First-principles data

| Compound | Symmetry | Theory | Density [g/cm³] | Energy above competing phases [meV/atom] |
|---|---|---|---|---|
| YGa8V7O24 | P-3m1 | r2SCAN+U | 5.45 | 59 |